DFT results

the reaction BH2OC(CH3)(CHC(CH3)(O))* → BHOC(CH3)(CHC(CH3)(O))* + H* on Ru(10-11) by harmonic transition-state theory on RPBE//rev-vdW-DF2 (remark: a lower, chelated state may have been missed; further bonds break past the saddle) → log10 of the forward rate constant in s⁻¹ at 200 °C 13.0, log10 of the forward rate constant in s⁻¹ at 300 °C 13.1, log10 of the forward rate constant in s⁻¹ at 400 °C 13.1
surface reaction C₂H₄* + O* ⟶ CH₂CH* + OH* on the Ir(100) slab by harmonic transition-state theory on rev-vdW-DF2 (remark: this method missed its lab check on barriers) → log10 of the forward rate constant in s⁻¹ at 200 °C, per site at unit coverages 3.7, log10 of the forward rate constant in s⁻¹ at 300 °C, per site at unit coverages 5.2, log10 of the forward rate constant in s⁻¹ at 400 °C, per site at unit coverages 6.3, log10 of the site-normalized backward rate constant in s⁻¹ at unit coverages, 300 °C 1.2
the reaction MoCp(CO)2(NO)* → MoCp(CO)2* + NO* on Mo(110) precovered with 9.1 CO per nm², 1.75 nm² cell by harmonic transition-state theory on RPBE//rev-vdW-DF2 (remark: an adsorbed state may be short-lived; the barrier may be too high, as the path starts above the reactants' lowest state; the saddle has no imaginary mode on a rigid slab; a lower path, on which other bonds change too, may exist; may be too fast, as any rise to the separated fragments isn't counted) → log10 of the forward rate constant in s⁻¹ at 200 °C -6.0, log10 of the forward rate constant in s⁻¹ at 300 °C -2.5, log10 of the forward rate constant in s⁻¹ at 400 °C -0.1
the reaction Rh(acac)3* → Rh(CH3C(O)CHC(CH2)O)(acac)2* + H* on Rh(211) precovered with 4.5 Si per nm², 1.78 nm² cell, acac: acetylacetonate by harmonic transition-state theory on r²SCAN+rVV10//rev-vdW-DF2 (remark: the same calculation in rev-vdW-DF2 missed its lab check on clean surfaces' barriers; the slab's lower magnetic state isn't used; may be too fast, as any rise to the separated fragments isn't counted) → log10 of the forward rate constant in s⁻¹ at 200 °C 8.1, log10 of the forward rate constant in s⁻¹ at 300 °C 8.9, log10 of the forward rate constant in s⁻¹ at 400 °C 9.5, log10 of the reaction probability per gas-surface collision at 300 °C 0.0